formula  symmetry  system  method  remark  result
intermetallic Au4In10Bi  P-1  neutral vacant Au site (site 1 of 2), 30-atom cell, from the pure elements  HSE06 hybrid DFT  doubtful: it includes the strain energy of another functional's geometry  formation energy 1.19 eV
intermetallic TiMoCu  P4/nmm  -  HSE06 hybrid DFT  -  density of states N(E) averaged over approximately EF ± 0.2 eV 0.380 states/eV per atom
ordered BaIn0.5Ga3.5  P-4m2  -  BLYP  -  density of states N(E) averaged over approximately EF ± 0.4 eV 0.291 states/eV per atom
SrCa5SSe3Te2  Cm  -  HSE06 hybrid DFT  -  Ca–neighbour distance averaged over the 6 closest atoms 3.050 Å; Sr–neighbour distance averaged over the 6 closest atoms 3.130 Å
Ti2Co2NiSi4  P-3m1  (11-20) surface, 7.6 Å film  DFT (PBEsol)  -  surface energy γ 2.00 J/m2
strontium calcium nitride (SrCa2N2)  P-3m1  (11-20)-oriented surface, 7.9 Å film  PBEsol+D3  doubtful: it includes the strain energy of another functional's geometry  surface energy γ 1.34 J/m2
calcium manganese iodide (Ca2MnI6)  P-31m  atomically thin sheet, 1 layer  DFT-LDA  -  maximum atom-resolved spin moment 4.293 Bohr magnetons
intermetallic Ba2ZnIn  I4/mmm  -  MACE-MPA-0 (machine-learned potential)  -  average volume per atom 36.9 Å³/atom